Calculated properties

When AsHg7Te7Zn (P1, triclinic) (close pair) is calculated with r2SCAN, the shortest distance between the two As atoms is 4.522 Å. We ran r2SCAN on AsCo6P5Ta3 (P31c, trigonal) (far pair) and found that its shortest distance between the two As atoms is 6.872 Å.